When SiHF₃ on Mo(110) is calculated with optB88-vdW//rev-vdW-DF2 (remark: the same calculation in rev-vdW-DF2 missed its lab check; some starts fell apart, so it may be short-lived), the adsorption energy E_ads (negative = bound) is -0.29 eV and the energy of formation from HF(g), SiH₄(g) and H₂(g) is -4.36 eV.
When one H2O molecule in Si₃₆O₇₅H₆ model of amorphous SiO₂ with a 1:6 OH-to-Si ratio (at rest in the lowest-energy site of one cell, centered 2.45 Å from the nearest atom of the pristine glass, shortest contact O–H 1.73 Å) is calculated with r2SCAN+rVV10 (remark: the glass is a bond-switching model), the harmonic wavenumber ν̃ of the 7th highest guest mode in a rigid glass matrix is 190 cm⁻¹, the harmonic wavenumber ν̃ of the 8th highest guest mode in a rigid glass matrix is 150 cm⁻¹ and the harmonic wavenumber ν̃ of the 9th highest guest mode in a rigid glass matrix is 130 cm⁻¹.
We ran ωB97X-D3(BJ) on gaseous WHCl4⁻ (triplet, anion of: tetrachlorohydridotungsten) and found that its ZPVE is 0.305 eV, its lowest harmonic frequency is 52 cm⁻¹ and its harmonic wavenumber of the highest-frequency mode is 2114 cm⁻¹.
When an O atom (bonded to 1 In and 3 Zn; 3.06 Å from the defect) at interstitial H (charge +1; as a hydroxyl; nearest metals Zn at 2.5 Å, Zn at 2.6 Å, Zn at 2.6 Å, Zn at 2.7 Å and Zn at 2.7 Å) in amorphous indium zinc oxide with an atomic In:Zn ratio of 1:1 is calculated with LAK on r2SCAN geometries (remark: such values missed their lab check; a learned potential made the glass; the structure isn't a minimum in HSE06; includes a lasting rearrangement of the glass), the ¹⁷O quadrupole coupling C_Q (eQV_zz/h) is 1.80 MHz.
When one Xe atom in sp²-bonded amorphous phase of BN (bottleneck of one cell, ring atoms: 8 B and 8 N, center to nearest atom of unperturbed glass: 2.44 Å, shortest contact: 2.63 Å for Xe–B) is calculated with r2SCAN+rVV10 (remark: not checked against measurements; the glass is a bond-switching model), the Ea for permeation (highest transition state on the easiest route through the glass vs. the free gas) is 3.39 eV, the migration barrier from the lowest-energy site to the highest saddle point on the most favorable path through the glass is 3.04 eV and the zero-point vibrational energy correction to the permeation barrier height is 0.02 eV.
We ran scalar-relativistic ωB97M-V on the Hf + W system (two neutral atoms in free space) (lowest potential curve found, separated-atom asymptote set to zero) (remark: not checked against measurements) and found that its E_int at R = 0.9 Å is 435.6 eV and its E_int at R = 1 Å is 256.3 eV.
When Al on Si's site with added H near the interface of nitrided SiO2 on the polar faces of 4H-SiC (3.1 Å into the 4H-SiC from interface 1, the Si face, (0001), of 4H-SiC against nitrided SiO2) is calculated with HISS (remark: one site in one model; not checked against measurements), the Eb(H) at constant q = 0 (vs. free H atom, Eb > 0 means bound) is 3.57 eV, the binding energy relative to an isolated H atom (positive if bound) with the Fermi level at the 4H-SiC valence band maximum is 3.57 eV, the energy gain on capture of a neutral H atom from vacuum (Fermi level at the centre of the 4H-SiC gap, positive if exothermic) is 1.99 eV and the binding energy relative to an isolated H atom with the Fermi level at the conduction band minimum of 4H-SiC (positive = bound) is 0.15 eV.
When an O atom (bonded to 2 In and 2 Zn; 3.88 Å from the defect) at an O vacancy holding two H (charge +2; as one H on metal and a hydroxyl; the missing O was bonded to 1 Ga and 3 Zn; nearest metals Zn at 1.8 Å, Zn at 1.9 Å, Zn at 2.7 Å, Ga at 3.1 Å and In at 3.4 Å) in amorphous InGaZnO4 is calculated with HSE06 on r2SCAN geometries (remark: such values missed their lab check; a learned potential made the glass), the ¹⁷O quadrupole coupling C_Q (eQV_zz/h) is -1.81 MHz.
When O vacancy (V_O) in an MIM stack of monoclinic ZrO₂(010) with TiN(001) electrodes, 5.5 more O atoms/nm² (3-fold Zr-coordinated site in m-ZrO₂, 9.3 Å from the electrode's outermost plane at interface 1, 9.2×10¹³ cm⁻²) is calculated with LAK (remark: one site in one model; another charge is nearly as low), the defect charge state q at the Fermi level of the electrode is 1 e and the number of electrons the electrode gains from the defect, from Bader analysis is 0.37.
When the F_O defect in a-In-Ga-Zn-O with a cation ratio of In:Ga:Zn = 2:1:2 (O site originally coordinated by Ga (1.90 Å) and three Zn (2.05, 2.05 and 2.05 Å)) is calculated with r2SCAN meta-GGA (remark: a learned potential made the glass; not checked against measurements; one site in one model), the reaction energy for filling the oxygen vacancy with ½F₂ (charge state 0 → +1, Fermi level at the CBM, negative if favorable) is -5.47 eV and the reaction energy for filling the oxygen vacancy with ½F₂ (charge state +2 → +1, Fermi level at the CBM, negative if favorable) is -4.26 eV.
We ran binary-encounter-Bethe (BEB) theory on Hartree-Fock orbitals with an ωB97M-V threshold on gaseous NbCl5(OH2) (name: aquapentachloroniobium) (remark: not checked against measurements; Hartree-Fock's electronic state may differ from DFT's) and found that its peak electron-impact TICS is 20.6 Å² and its electron energy at the ionization cross section maximum is 74 eV.
When bis(cyclopentadienyl)ruthenium adsorbed on a full inhibitor layer of acetic acid (bound by AcOH + NH2* → C2H3O2* + NH3; 4.3 per nm²) on amorphous Si₃N₄ with 4.3×10¹⁴ cm⁻² NH₂ and 4.3×10¹⁴ cm⁻² NH (lateral cell area: 1.16 nm²) is calculated with transition-state theory on ωB97M-V//r2SCAN+rVV10 (remark: not checked against measurements; one patch of a glass that a learned potential made; the slab has a lower form; with estimated vibrations), the Arrhenius parameter Ea of molecular desorption at 250 °C is 0.75 eV, the 150 °C rate constant for desorption as the intact molecule, as log10(k/s⁻¹) is 7.3, the 250 °C rate constant for desorption as the intact molecule, as log10(k/s⁻¹) is 9.0 and the 350 °C rate constant for desorption as the intact molecule, as log10(k/s⁻¹) is 10.2.
When MoCl5 adsorbed on a full inhibitor layer of acetic acid (bound by AcOH → C2H3O2* + ½ H2; 7.6 per nm²) on Ru(0001) (clean surface) (lateral cell area: 1.57 nm²) is calculated with r2SCAN+rVV10 (remark: the adsorbed precursor is ionized, so this holds only at about one per cell), the minimum interatomic distance between Mo of the adsorbed molecule and C of the inhibitor layer is 3.49 Å, the height of the precursor's Mo relative to the undisturbed layer's topmost non-H atom is 3.4 Å and the Bader charge of the adsorbate is -0.75 e.
We ran rev-vdW-DF2 on Hf(OEt)4 adsorbed on TiN(111), with a full layer of O in the places of the next N, and H on one O in three (molecular adsorption, coverage 0.62 nm⁻²) (remark: not checked against measurements; an idealized termination; counts from the monomer, though the vapour can be largely dimers; at best metastable, as a reacted form is lower in r2SCAN+rVV10) and found that its adsorption energy (negative if bound) is -2.34 eV.
We ran PBEsol ΔSCF on r2SCAN+rVV10 geometries on a Ti atom (bonded to 4 Cl, and to O of the surface) of intact adsorbed TiCl4 on hydroxylated monoclinic HfO2(-111), with 2.3 terminal OH and 2.3 bridging OH per nm² (coverage 0.76 per nm²) (remark: its lab check passed, but had no case like this; its calibration, in a metal, may not carry over; a bond of the surface opens; less sure, as electrons probably drifted into a level that the hole pulls down; less sure for a transition metal in a compound) and found that its Ti 2p3/2 binding energy (referenced to the vacuum level of the adsorbate-free surface, calibrated to one measured line) is 462.61 eV.
When the reaction MoOF4 → MoOF3* + F* on Co(0001) (clean surface) (0.84 nm² periodic slab, gas held at 10 Pa) is calculated with transition-state theory on optB88-vdW//r2SCAN+rVV10 (remark: r2SCAN+rVV10 missed its lab check on sticking probabilities; no saddle was found; the adsorbed molecule has a nearly broken bond), the log10(r_fwd / s⁻¹) per site at 250 °C, reverse reaction neglected is 4.2.
We ran r2SCAN+rVV10//rev-vdW-DF2 on the reaction SiHF₃* → SiF₃* + H* on Ru/Si-terminated CsCl-type RuSi(110) (remark: the same calculation in rev-vdW-DF2 missed its lab check; the path may rise further; it probably has a faster way to split; only an estimate, as no saddle converged) and found that its transition-state energy referenced to the vapour-phase reactant is -0.21 eV.
When the etch step Cl2(g) → Cl (on the site's neighbour Ge and the site's own Ge) + Cl (on the site's own Ge), with the surface's Ge-Ge parted (the first reaction of Cl2 near the Ge-Si back bond of (*Ge)(*Si)GeCl2; once the site has reacted with 1 Cl2) on (100)-oriented Si₀.₅Ge₀.₅ with a 2×1 surface whose dimer atoms each carry one Cl (at a site with one Ge that starts bonded to Cl at 2.18, Cl at 2.27, Si at 2.44 and Ge at 2.52 Å, 1.22 nm² cell) is calculated with HSE06-D3(BJ)//r2SCAN+rVV10 (remark: includes the strain of a crowded layer; its k-points omit Γ, so the gap may be too wide; one random arrangement of the alloy), the theoretical thin-slab energy gap before the reaction step, taking surface states into account is 1.84 eV, the slab HOMO energy vs. vacuum before the reaction step is -6.55 eV, the energy of the lowest unoccupied state of the initial slab, referenced to vacuum is -4.70 eV, the theoretical band gap of the thin slab at the transition state, including surface states is 1.55 eV and the theoretical band gap of the thin slab with adsorbed products, including surface states is 1.98 eV.
We ran scalar-relativistic CCSD(T) on an isolated neutral Ca–Ca atom pair (lowest electronic state found, head-on collision, vs. center-of-mass energy) (remark: not checked against measurements) and found that its apsis of the collision at 3 eV is 2.423 Å, its apsis of the collision at 30 eV is 1.347 Å, its apsis of the collision at 100 eV is 0.982 Å, its apsis of the collision at 300 eV is 0.726 Å, its apsis of the collision at 1000 eV is 0.4784 Å and its apsis of the collision at 3000 eV is 0.3125 Å.
When the reaction of adsorbed N,N'-dimethylacetamidinate with adsorbed CH₃CH₂OH to give adsorbed N,N'-dimethylacetamidine and adsorbed CH₃CH₂O on Ir(111) (HMe-amd: N,N'-dimethylacetamidine, Me-amd: N,N'-dimethylacetamidinate) is calculated with RPBE//rev-vdW-DF2 (remark: not checked against measurements), the ΔE_rxn (species adsorbed separately) is 0.74 eV.
When an ordered alloy with Mg on 1 of 16 Si sites in Si (space group Fd-3m) (neutral Si15Mg cell of symmetry F-43m, in shear on (111) along [11-2], other stresses relaxed) is calculated with r2SCAN meta-GGA, the length of the most stretched Si–Si bond at 17.5% shear strain is 2.393 Å, the length of the most stretched Si–Si bond at 21% shear strain is 2.401 Å, the length of the most stretched Si–Si bond at 24.5% shear strain is 2.412 Å, the length of the most stretched Si–Si bond at 28% shear strain is 2.426 Å, the length of the most stretched Si–Si bond at 31.5% shear strain is 2.436 Å and the length of the most stretched Si–Si bond at 35% shear strain is 2.441 Å.
We ran r2SCAN+rVV10 on a TiN(001)/P4mm-KNbO₃(001)/TiN(001) capacitor under short-circuit boundary conditions (17 cation planes thick, ending in NbO2, rock-salt TiN strained to fit the film, abrupt single-domain model) (remark: not checked against measurements; the electrode is strained by up to 6.0%) and found that its mid-film ε⊥ (vs. bulk clamped to the film's in-plane lattice) is -0.4 %.
We ran scalar-relativistic PBE0 on the S + Te system (two neutral atoms in free space) (lowest electronic state found, head-on collision, vs. center-of-mass energy) (remark: not checked against measurements; the basis may hold a barely bound electron too tightly) and found that its apsis of the collision at 3000 eV is 0.3896 Å.
We ran scalar-relativistic r2SCAN on the Cl + Ir system (two neutral atoms in free space) (lowest potential curve found, separated-atom asymptote set to zero) (remark: not checked against measurements; lacks spin-orbit coupling, which matters here) and found that its E_int at R = 1.6 Å is 3.072 eV, its E_int at R = 1.8 Å is -1.873 eV and its E_int at R = 2 Å is -3.399 eV.